Calculated properties

Formula; Symmetry; Case; Theory; Remark; Result
MgAg3ZnGa; P2_1/m, monoclinic; (001)-oriented surface, 8.9 Å thick; HISS; -; D(E) averaged from about 0.2 eV below to about 0.2 eV above E_F 0.223 states/eV per atom
ordered ScPd4ZnIn1.5Ga0.5; Immm, orthorhombic; -; r²SCAN; -; formation energy from the elements -0.69 eV atom⁻¹
FeCo4; R-3m, rhombohedral; (0001)-oriented surface, 12.0 Å thick; BEEF-vdW; doubtful: it includes the strain energy of another functional's geometry; E_surf 2.55 J/m²
Fe4Pd5; I4/mmm; -; GGA-PBEsol; -; magnetic moment 1.46 Bohr magnetons per atom